According to revPBE, FeBi2ScO6 (space group R3) (+3% equibiaxial strain in (0001)) has a magnetic moment per atom of 0.50 μB/atom.
At the GGA-PBEsol level, Cs (space group Im-3m) (+1.5% biaxial strain in the (111) plane) shows a density of states within about 0.2 eV of the Fermi energy of 1.263 states/eV per atom, an average Fermi velocity of 5.399 10⁵ m/s, an E_strain of 0.107 meV per atom and an average in-plane normal stress (+ tensile, − compressive) of 0.044 GPa.
At the GGA-PBEsol level, PbZn3Se2Te2 (space group Cm) shows a V/N of 27.7 Å³ per atom.
According to GGA-PBEsol, Rb4ZrPtBr12 (space group P-3m1) has a calculated electronic band gap of 1.37 eV.